Simulation summary

LaRhPtP₂ (No. 129) was studied in r²SCAN, where its bare plasma frequency ω_pl equals 3.28 eV, its RMS Fermi velocity equals 4.34 ×10⁵ m/s, its resistivity–mean free path product (ρλ) equals 23.1 ×10⁻¹⁶ Ω m², its min. plasma freq. equals 2.60 eV, its ω_p,max equals 3.57 eV and its ρ_0λ along the best axis equals 19.1 ×10⁻¹⁶ Ω m². La₄Co₂Ni (No. 122) was studied in r²SCAN, where its bare plasma frequency ω_pl equals 1.58 eV, its RMS Fermi velocity equals 2.57 ×10⁵ m/s, its resistivity–mean free path product (ρλ) equals 62.1 ×10⁻¹⁶ Ω m², its min. plasma freq. equals 1.35 eV, its ω_p,max equals 1.68 eV and its ρ_0λ along the best axis equals 58.5 ×10⁻¹⁶ Ω m². Within r²SCAN, La₂Mn₃RhP₄ (No. 115) is found to have a bare plasma frequency ω_pl of 1.75 eV, an RMS Fermi velocity of 2.06 ×10⁵ m/s, a resistivity–mean free path product (ρλ) of 36.1 ×10⁻¹⁶ Ω m², a min. plasma freq. of 1.10 eV, an ω_p,max of 2.00 eV and a ρ_0λ along the best axis of 28.2 ×10⁻¹⁶ Ω m². BaAu₃Ga (No. 129) was studied in r²SCAN, where its bare plasma frequency ω_pl equals 3.57 eV, its RMS Fermi velocity equals 7.09 ×10⁵ m/s, its resistivity–mean free path product (ρλ) equals 31.0 ×10⁻¹⁶ Ω m², its min. plasma freq. equals 2.96 eV, its ω_p,max equals 4.55 eV and its ρ_0λ along the best axis equals 21.9 ×10⁻¹⁶ Ω m². Within r²SCAN, DyGa₃ (No. 166) is found to have a bare plasma frequency ω_pl of 3.69 eV, an RMS Fermi velocity of 6.12 ×10⁵ m/s, a resistivity–mean free path product (ρλ) of 24.6 ×10⁻¹⁶ Ω m², a min. plasma freq. of 3.36 eV, an ω_p,max of 4.28 eV and a ρ_0λ along the best axis of 20.0 ×10⁻¹⁶ Ω m². Ba₂Ir₃PdSb₄ (No. 115) was studied in r²SCAN, where its bare plasma frequency ω_pl equals 3.63 eV, its RMS Fermi velocity equals 4.51 ×10⁵ m/s, its resistivity–mean free path product (ρλ) equals 18.2 ×10⁻¹⁶ Ω m², its min. plasma freq. equals 2.42 eV, its ω_p,max equals 4.10 eV and its ρ_0λ along the best axis equals 13.7 ×10⁻¹⁶ Ω m². HoReB₄ (No. 55) was studied in r²SCAN, where its bare plasma frequency ω_pl equals 2.48 eV, its RMS Fermi velocity equals 3.08 ×10⁵ m/s, its resistivity–mean free path product (ρλ) equals 26.8 ×10⁻¹⁶ Ω m², its min. plasma freq. equals 1.86 eV, its ω_p,max equals 2.88 eV and its ρ_0λ along the best axis equals 20.3 ×10⁻¹⁶ Ω m². Within r²SCAN, Ti₄TaAl₃ (No. 123) is found to have a bare plasma frequency ω_pl of 2.52 eV, an RMS Fermi velocity of 2.52 ×10⁵ m/s, a resistivity–mean free path product (ρλ) of 20.4 ×10⁻¹⁶ Ω m², a min. plasma freq. of 1.65 eV, an ω_p,max of 2.86 eV and a ρ_0λ along the best axis of 16.0 ×10⁻¹⁶ Ω m². Sc2HfAl6 (P6/mmm) was studied in r²SCAN, where its bare plasma frequency ω_pl equals 4.38 eV, its RMS Fermi velocity equals 6.54 ×10⁵ m/s, its resistivity–mean free path product (ρλ) equals 17.3 ×10⁻¹⁶ Ω m², its min. plasma freq. equals 3.01 eV, its ω_p,max equals 6.27 eV and its ρ_0λ along the best axis equals 8.88 ×10⁻¹⁶ Ω m². Hf₄Mn₇Ge₆ (No. 229) was studied in r²SCAN, where its bare plasma frequency ω_pl equals 2.31 eV, its RMS Fermi velocity equals 2.50 ×10⁵ m/s, its resistivity–mean free path product (ρλ) equals 25.3 ×10⁻¹⁶ Ω m² and its spin polarization P of the electric current equals 34 %. Within r²SCAN, Hf₅Ru₄Al (No. 123) is found to have a bare plasma frequency ω_pl of 2.67 eV, an RMS Fermi velocity of 3.08 ×10⁵ m/s, a resistivity–mean free path product (ρλ) of 23.3 ×10⁻¹⁶ Ω m², a min. plasma freq. of 2.38 eV, an ω_p,max of 2.81 eV and a ρ_0λ along the best axis of 22.6 ×10⁻¹⁶ Ω m². Within r²SCAN, Y₅Mg₄Zr (No. 123) is found to have a bare plasma frequency ω_pl of 2.38 eV, an RMS Fermi velocity of 2.83 ×10⁵ m/s, a resistivity–mean free path product (ρλ) of 26.9 ×10⁻¹⁶ Ω m², a min. plasma freq. of 2.19 eV, an ω_p,max of 2.47 eV and a ρ_0λ along the best axis of 25.1 ×10⁻¹⁶ Ω m². V4WMo3 (Pmmm) was studied in r²SCAN, where its bare plasma frequency ω_pl equals 7.34 eV, its RMS Fermi velocity equals 6.90 ×10⁵ m/s, its resistivity–mean free path product (ρλ) equals 6.72 ×10⁻¹⁶ Ω m², its min. plasma freq. equals 6.84 eV, its ω_p,max equals 7.73 eV and its ρ_0λ along the best axis equals 6.00 ×10⁻¹⁶ Ω m². Os₂B₃ (No. 194) was studied in r²SCAN, where its bare plasma frequency ω_pl equals 4.93 eV, its RMS Fermi velocity equals 7.28 ×10⁵ m/s, its resistivity–mean free path product (ρλ) equals 15.8 ×10⁻¹⁶ Ω m², its min. plasma freq. equals 3.76 eV, its ω_p,max equals 5.43 eV and its ρ_0λ along the best axis equals 13.5 ×10⁻¹⁶ Ω m². Within r²SCAN, LaY₂Rh (No. 63) is found to have a bare plasma frequency ω_pl of 2.41 eV, an RMS Fermi velocity of 2.38 ×10⁵ m/s, a resistivity–mean free path product (ρλ) of 22.2 ×10⁻¹⁶ Ω m², a min. plasma freq. of 1.98 eV, an ω_p,max of 2.80 eV and a ρ_0λ along the best axis of 16.8 ×10⁻¹⁶ Ω m². Within r²SCAN, Sr3Pd4Ge4 (I-43m) is found to have a bare plasma frequency ω_pl of 3.46 eV, an RMS Fermi velocity of 4.25 ×10⁵ m/s and a resistivity–mean free path product (ρλ) of 18.7 ×10⁻¹⁶ Ω m². LaAlGe (P63/mmc) was studied in r²SCAN, where its bare plasma frequency ω_pl equals 2.49 eV, its RMS Fermi velocity equals 4.78 ×10⁵ m/s, its resistivity–mean free path product (ρλ) equals 40.4 ×10⁻¹⁶ Ω m², its min. plasma freq. equals 2.16 eV, its ω_p,max equals 2.64 eV and its ρ_0λ along the best axis equals 36.1 ×10⁻¹⁶ Ω m². Ti₂Pt₃Si₄ (No. 64) was studied in r²SCAN, where its bare plasma frequency ω_pl equals 2.45 eV, its RMS Fermi velocity equals 2.67 ×10⁵ m/s, its resistivity–mean free path product (ρλ) equals 26.3 ×10⁻¹⁶ Ω m², its min. plasma freq. equals 1.79 eV, its ω_p,max equals 3.03 eV and its ρ_0λ along the best axis equals 20.3 ×10⁻¹⁶ Ω m². Ca3Rh2Au (P4/mmm) was studied in r²SCAN, where its bare plasma frequency ω_pl equals 4.62 eV, its RMS Fermi velocity equals 6.71 ×10⁵ m/s, its resistivity–mean free path product (ρλ) equals 16.5 ×10⁻¹⁶ Ω m², its min. plasma freq. equals 4.07 eV, its ω_p,max equals 4.87 eV and its ρ_0λ along the best axis equals 14.6 ×10⁻¹⁶ Ω m². Sn5Sb4Te (Immm) was studied in r2SCAN+rVV10, where its bare plasma frequency ω_pl equals 7.54 eV, its RMS Fermi velocity equals 12.9 ×10⁵ m/s, its resistivity–mean free path product (ρλ) equals 11.5 ×10⁻¹⁶ Ω m², its min. plasma freq. equals 7.14 eV, its ω_p,max equals 7.79 eV and its ρ_0λ along the best axis equals 10.8 ×10⁻¹⁶ Ω m². Sc3Zn2Al (P4/mmm) was studied in r²SCAN, where its bare plasma frequency ω_pl equals 3.60 eV, its RMS Fermi velocity equals 3.53 ×10⁵ m/s, its resistivity–mean free path product (ρλ) equals 15.7 ×10⁻¹⁶ Ω m², its min. plasma freq. equals 3.45 eV, its ω_p,max equals 3.67 eV and its ρ_0λ along the best axis equals 14.5 ×10⁻¹⁶ Ω m². Within r²SCAN, Mg2Pd3Hg (Cmmm) is found to have a bare plasma frequency ω_pl of 6.00 eV, an RMS Fermi velocity of 9.87 ×10⁵ m/s, a resistivity–mean free path product (ρλ) of 14.2 ×10⁻¹⁶ Ω m², a min. plasma freq. of 5.18 eV, an ω_p,max of 7.20 eV and a ρ_0λ along the best axis of 10.2 ×10⁻¹⁶ Ω m². SrPtAuGa₂ (No. 129) was studied in r²SCAN, where its bare plasma frequency ω_pl equals 4.77 eV, its RMS Fermi velocity equals 6.24 ×10⁵ m/s, its resistivity–mean free path product (ρλ) equals 14.0 ×10⁻¹⁶ Ω m², its min. plasma freq. equals 3.66 eV, its ω_p,max equals 5.23 eV and its ρ_0λ along the best axis equals 11.4 ×10⁻¹⁶ Ω m². Within r²SCAN, BaPtIn2 (Cmcm) is found to have a bare plasma frequency ω_pl of 3.73 eV, an RMS Fermi velocity of 5.94 ×10⁵ m/s, a resistivity–mean free path product (ρλ) of 22.1 ×10⁻¹⁶ Ω m², a min. plasma freq. of 3.53 eV, an ω_p,max of 3.95 eV and a ρ_0λ along the best axis of 20.3 ×10⁻¹⁶ Ω m².